Computed values

formula & space group & system & functional & result \\
\hline
hexagonal In$_{3}$LiSc$_{3}$Si$_{2}$ & #189 & at the lattice parameters of Sc$_{3}$CuIn$_{3}$Si$_{2}$ & HSE06 hybrid DFT & density of electronic states g(E) within roughly 0.2 eV on either side of the Fermi level 0.345 states/eV per atom \\
cubic Cu$_{7}$Ti & #225 & - & optB86b-vdW & density of electronic states g(E) within roughly 0.2 eV on either side of the Fermi level 0.739 states/eV per atom; spin polarization near the Fermi level 53.50 %; maximum local spin moment 0.496 μ_B \\
tetragonal CuIrW & #129 & at the lattice parameters of RuIrCu & HISS+SOC & density of electronic states g(E) within roughly 0.2 eV on either side of the Fermi level 0.488 states/eV per atom \\
cubic GaCoGe & #216 & - & DFT (PBEsol) & density of electronic states g(E) within roughly 0.2 eV on either side of the Fermi level 0.642 states/eV per atom; mean Fermi speed 5.948 10⁵ m/s; Voigt–Reuss–Hill shear modulus 44.92 GPa; E$_{Hill}$ 121.7 GPa; c$_{11}$ 190.9 GPa; c$_{12}$ 114.0 GPa \\